First-principles data

r²SCAN+rVV10 gives Rh2IrPt4Cu2 (space group Immm) a heat of formation of -0.06 eV atom⁻¹.
r²SCAN predicts that the Hf-Mo-Tc compound Hf2MoTc (space group Fm-3m, no. 225) has a magnetic moment per atom of 0.00 μB per atom.
r²SCAN gives Ni6Be5Si4 (space group P31m) a heat of formation of -0.43 eV atom⁻¹.
r²SCAN predicts that the lutetium protactinium oxide LuPaO4 (space group I4_1/amd, no. 141) has a clamped-ion dielectric permittivity ε(∞) of 5.09, a lowest optical phonon frequency at Γ of 111 cm⁻¹ and a max. Gamma-point phonon frequency (incl. LO/TO splitting) of 674 cm⁻¹.